Q: What does r²SCAN give for orthorhombic caesium tungstate (space group #62)?
A: The average volume per atom is 23.5 Å³/atom.

Task: estimate the r²SCAN+rVV10 result for Cs2PbBr6 (space group Fm-3m).
Answer: average volume per atom 35.6 Å³/atom

Q: What does r²SCAN give for monoclinic AuRuTe4 (space group #10)?
A: The average volume per atom is 27.2 Å³/atom.

Task: estimate the HSE06 result for Mg4InAl3Cr4S16 (space group P2/m).
Answer: average volume per atom 19.2 Å³/atom